compound, space group, case, functional, remark, result
InAlP2, P-4m2, Sb on In's site, DFT-HSE06, -, "zero-phonon line for electron capture in charge state +2 1.27 eV; relaxation energy for electron capture in charge state +2 0.29 eV; mean energy of the phonons coupled to electron capture by a center of charge +2 38 meV; lower bound on the Huang–Rhys factor S for electron capture in charge state +2 7.7; classical NMP barrier (e⁻ capture, initial charge state +2) 0.81 eV; vertical emission energy for radiative electron capture by the +2 state 0.98 eV"
HfZrO₄, P1̄, "Rh dopant on a Hf site (RhHf), ordered phase of the alloy", DD-RSH-CAM, -, "zero-phonon line for electron capture in charge state 0 4.27 eV; relaxation energy for electron capture in charge state 0 0.86 eV; mean energy of the phonons coupled to electron capture by a center of charge 0 77 meV; lower bound on the Huang–Rhys factor S for electron capture in charge state 0 11.2; classical NMP barrier (e⁻ capture, initial charge state 0) 3.39 eV; vertical emission energy for radiative electron capture by the 0 state 3.41 eV"
MgZn3Se4, P-43m, "Nb on Zn's site, an ordered alloy", DD-RSH-CAM, -, "zero-phonon line for electron capture in charge state +2 2.57 eV; relaxation energy for electron capture in charge state +2 0.35 eV; mean energy of the phonons coupled to electron capture by a center of charge +2 28 meV; lower bound on the Huang–Rhys factor S for electron capture in charge state +2 12.6; classical NMP barrier (e⁻ capture, initial charge state +2) 3.49 eV; vertical emission energy for radiative electron capture by the +2 state 2.22 eV"
Pb₂ZrTiO₆, R3m, Mn in an interstitial position (Mnᵢ), r²SCAN with HSE06 band edges, a lower state may be missing, "zero-phonon line for hole capture in charge state +2 2.53 eV; dFC (hole capture, initial charge state +2) 0.51 eV; mean energy of the phonons coupled to hole capture by a centre of charge +2 47 meV; lower limit of the Huang-Rhys parameter for hole capture at q = +2 10.8; classical barrier ΔEb for non-radiative hole capture in the +2 charge state 2.02 eV; emission linewidth at 300 K for hole capture by the +2 charge state 0.43 eV"
Al₈SbAs₇, F4̄3m, "Ru in an interstitial position (Ruᵢ), ordered phase of the alloy", DFT-HSE06, a lower state may be missing; this method missed its lab check on levels, "zero-phonon line for electron capture in charge state +1 0.85 eV; relaxation energy for electron capture in charge state +1 0.15 eV; mean energy of the phonons coupled to electron capture by a center of charge +1 35 meV; lower bound on the Huang–Rhys factor S for electron capture in charge state +1 4.3; classical NMP barrier (e⁻ capture, initial charge state +1) 0.83 eV; vertical emission energy for radiative electron capture by the +1 state 0.70 eV"
ζ-Nb₂O₅, -, Ag in an interstitial position (Agᵢ), DFT-HSE06, a lower state may be missing; a charge may not be stable; this method missed its lab check on levels, "zero-phonon line for electron capture in charge state +2 2.85 eV; relaxation energy for electron capture in charge state +2 1.31 eV; mean energy of the phonons coupled to electron capture by a center of charge +2 58 meV; classical NMP barrier (e⁻ capture, initial charge state +2) 0.46 eV; vertical emission energy for radiative electron capture by the +2 state 1.54 eV; spectral width of the emission at T = 300 K (e⁻ capture, initial q = +2) 0.72 eV"
Si2CN4, Aea2, Ru on Si's site, DD-RSH-CAM, -, "zero-phonon line for electron capture in charge state 0 4.14 eV; relaxation energy for electron capture in charge state 0 1.12 eV; mean energy of the phonons coupled to electron capture by a center of charge 0 107 meV; classical NMP barrier (e⁻ capture, initial charge state 0) 2.05 eV; vertical emission energy for radiative electron capture by the 0 state 3.02 eV; spectral width of the emission at T = 300 K (e⁻ capture, initial q = 0) 0.83 eV"
rutile MgF₂, P4₂/mnm, Br dopant on a F site (BrF), r²SCAN with HSE06 band edges, -, "zero-phonon line for electron capture in charge state +1 7.11 eV; relaxation energy for electron capture in charge state +1 1.38 eV; mean energy of the phonons coupled to electron capture by a center of charge +1 58 meV; lower bound on the Huang–Rhys factor S for electron capture in charge state +1 23.9; classical NMP barrier (e⁻ capture, initial charge state +1) 5.97 eV; spectral width of the emission at T = 300 K (e⁻ capture, initial q = +1) 0.74 eV"
CuAu-I GaAlAs₂, -, "vanadium dopant on an Al site, ordered phase of the alloy", DD-RSH-CAM, this method missed its lab check on levels, "zero-phonon line for hole capture in charge state -1 1.32 eV; dFC (hole capture, initial charge state -1) 0.23 eV; mean energy of the phonons coupled to hole capture by a centre of charge -1 25 meV; lower limit of the Huang-Rhys parameter for hole capture at q = -1 9.4; classical barrier ΔEb for non-radiative hole capture in the -1 charge state 1.26 eV; free-to-bound emission peak (radiative hole capture, initial q = -1) 1.09 eV"
ScAl₇N₈, Cm, "Ca dopant on a Sc site (CaSc), ordered phase of the alloy", r²SCAN with HSE06 band edges + a polaron self-interaction correction, this method missed its lab check on levels, "zero-phonon line for electron capture in charge state 0 3.64 eV; relaxation energy for electron capture in charge state 0 0.72 eV; mean energy of the phonons coupled to electron capture by a center of charge 0 73 meV; lower bound on the Huang–Rhys factor S for electron capture in charge state 0 9.9; classical NMP barrier (e⁻ capture, initial charge state 0) 2.94 eV; spectral width of the emission at T = 300 K (e⁻ capture, initial q = 0) 0.58 eV"
cristobalite-like GeSe₂, I4̄2d, P in an interstitial position (Pᵢ), r²SCAN+rVV10 with HSE06 band edges, a lower state may be missing; the guest may have taken a host atom's site, "zero-phonon line for electron capture in charge state +1 1.21 eV; relaxation energy for electron capture in charge state +1 0.75 eV; mean energy of the phonons coupled to electron capture by a center of charge +1 17 meV; classical NMP barrier (e⁻ capture, initial charge state +1) 0.07 eV"
3R-MoS2, R3m, Ir on Mo's site, DD-RSH-CAM, -, "zero-phonon line for hole capture in charge state -1 0.79 eV; dFC (hole capture, initial charge state -1) 0.29 eV; mean energy of the phonons coupled to hole capture by a centre of charge -1 16 meV; classical barrier ΔEb for non-radiative hole capture in the -1 charge state 0.22 eV; free-to-bound emission peak (radiative hole capture, initial q = -1) 0.51 eV; emission linewidth at 300 K for hole capture by the -1 charge state 0.29 eV"
cubic Sc₂O₃, -, "Au dopant on a Sc site (AuSc), 24d Wyckoff site with 6 oxygen neighbors, average site–O distance 2.12 Å", r²SCAN with HSE06 band edges, -, "zero-phonon line for hole capture in charge state -2 3.08 eV; dFC (hole capture, initial charge state -2) 1.29 eV; mean energy of the phonons coupled to hole capture by a centre of charge -2 45 meV; classical barrier ΔEb for non-radiative hole capture in the -2 charge state 0.62 eV; emission linewidth at 300 K for hole capture by the -2 charge state 0.68 eV"
hexagonal CdS, -, Pt in an interstitial position (Ptᵢ), DFT-HSE06, a lower state may be missing; a charge may not be stable; this method missed its lab check on levels, "zero-phonon line for electron capture in charge state +1 1.38 eV; relaxation energy for electron capture in charge state +1 0.39 eV; mean energy of the phonons coupled to electron capture by a center of charge +1 30 meV; lower bound on the Huang–Rhys factor S for electron capture in charge state +1 12.9; classical NMP barrier (e⁻ capture, initial charge state +1) 0.62 eV; vertical emission energy for radiative electron capture by the +1 state 0.98 eV"
Ga7AlAs8, F-43m, "interstitial C, an ordered alloy", DFT-HSE06, a lower state may be missing; this method missed its lab check on levels, "zero-phonon line for hole capture in charge state -1 1.01 eV; dFC (hole capture, initial charge state -1) 0.38 eV; mean energy of the phonons coupled to hole capture by a centre of charge -1 38 meV; lower limit of the Huang-Rhys parameter for hole capture at q = -1 10.1; classical barrier ΔEb for non-radiative hole capture in the -1 charge state 0.26 eV; free-to-bound emission peak (radiative hole capture, initial q = -1) 0.63 eV"
zircon (ZrSiO₄), -, Cr dopant on a Si site (CrSi), r²SCAN with HSE06 band edges, this method missed its lab check on levels, "zero-phonon line for electron capture in charge state +1 4.06 eV; relaxation energy for electron capture in charge state +1 0.95 eV; mean energy of the phonons coupled to electron capture by a center of charge +1 97 meV; lower bound on the Huang–Rhys factor S for electron capture in charge state +1 9.8; classical NMP barrier (e⁻ capture, initial charge state +1) 2.55 eV; spectral width of the emission at T = 300 K (e⁻ capture, initial q = +1) 0.73 eV"
ceria (CeO₂), -, Fe in an interstitial position (Feᵢ), DFT-HSE06, a lower state may be missing; this method missed its lab check on levels, "zero-phonon line for electron capture in charge state +3 1.95 eV; relaxation energy for electron capture in charge state +3 0.88 eV; mean energy of the phonons coupled to electron capture by a center of charge +3 52 meV; classical NMP barrier (e⁻ capture, initial charge state +3) 0.33 eV; vertical emission energy for radiative electron capture by the +3 state 1.07 eV; spectral width of the emission at T = 300 K (e⁻ capture, initial q = +3) 0.58 eV"
Al4Sb3As, P-43m, "interstitial Pd, an ordered alloy", r²SCAN+rVV10 with HSE06 band edges, a lower state may be missing, zero-phonon line for electron capture in charge state +1 1.19 eV
Ga3AlP4, P-43m, "Li on Al's site, an ordered alloy", DFT-HSE06, not converged with the cell's size; a charge may not be stable, "zero-phonon line for electron capture in charge state -1 1.68 eV; relaxation energy for electron capture in charge state -1 0.38 eV; mean energy of the phonons coupled to electron capture by a center of charge -1 34 meV; lower bound on the Huang–Rhys factor S for electron capture in charge state -1 11.1; classical NMP barrier (e⁻ capture, initial charge state -1) 1.12 eV; vertical emission energy for radiative electron capture by the -1 state 1.30 eV"
orthorhombic Ta₃N₅, -, "Pd dopant on a Ta site (PdTa), Wyckoff position 4c, coordinated by 6 N at an average distance of 2.08 Å", r²SCAN with HSE06 band edges, -, "zero-phonon line for hole capture in charge state +2 1.26 eV; dFC (hole capture, initial charge state +2) 0.63 eV; mean energy of the phonons coupled to hole capture by a centre of charge +2 144 meV; classical barrier ΔEb for non-radiative hole capture in the +2 charge state 0.16 eV"
zinc blende GeSi, -, Nb dopant on a Si site (NbSi), r²SCAN with HSE06 band edges, -, zero-phonon line for electron capture in charge state 0 0.66 eV
α-quartz GeO₂, P3₁21, Ru in an interstitial position (Ruᵢ), DFT-HSE06, a lower state may be missing; this method missed its lab check on levels, "zero-phonon line for electron capture in charge state +3 3.50 eV; relaxation energy for electron capture in charge state +3 1.31 eV; vertical emission energy for radiative electron capture by the +3 state 2.18 eV; spectral width of the emission at T = 300 K (e⁻ capture, initial q = +3) 0.71 eV"
alpha-As2Te3, C2/m, interstitial Pt, r²SCAN+rVV10 with HSE06 band edges, a lower state may be missing; this method missed its lab check on levels, zero-phonon line for electron capture in charge state +2 0.43 eV
In3AlAs4, P-43m, "Rh on In's site, an ordered alloy", r²SCAN+rVV10 with HSE06 band edges, -, "zero-phonon line for electron capture in charge state +1 0.62 eV; relaxation energy for electron capture in charge state +1 0.19 eV; mean energy of the phonons coupled to electron capture by a center of charge +1 22 meV; lower bound on the Huang–Rhys factor S for electron capture in charge state +1 8.3; classical NMP barrier (e⁻ capture, initial charge state +1) 0.26 eV; spectral width of the emission at T = 300 K (e⁻ capture, initial q = +1) 0.24 eV"